Hf on In's site in ZnInGaO4 in R3m (ordered model, charge +1, no free-carrier scattering, 1e20 defects/cm³) was studied in r2SCAN + T-matrix and Boltzmann transport (remark: this method missed its lab check on dopants that give free carriers; the real, disordered material conducts heat much less well), where its ⟨τph-def⁻¹⟩ at 0.5 THz (mass difference only) equals 0.0049 ns⁻¹, its ⟨τph-def⁻¹⟩ at 1 THz (mass difference only) equals 0.083 ns⁻¹, its ⟨τph-def⁻¹⟩ at 1.5 THz (mass difference only) equals 0.57 ns⁻¹, its ⟨τph-def⁻¹⟩ at 2 THz (mass difference only) equals 4.2 ns⁻¹, its ⟨τph-def⁻¹⟩ at 3 THz (mass difference only) equals 13 ns⁻¹ and its ⟨τph-def⁻¹⟩ at 4 THz (mass difference only) equals 25 ns⁻¹.
Slip by [10-1] on (101) in tin in I4₁/amd, tetragonal was studied in PBEsol on r2SCAN geometries (remark: not checked against measurements), where its γus (normal relaxation only) equals 360 mJ/m².